Crystal & Space group & Case & Method & Elastic strain energy [meV atom⁻¹] & Average in-plane stress (tensile positive) [GPa] \\
\hline
monoclinic Mo$_{3}$W$_{2}$V$_{2}$ & C2/m & -2.25% (001) biaxial strain & DFT-PBEsol & 23.38 & -11.45 \\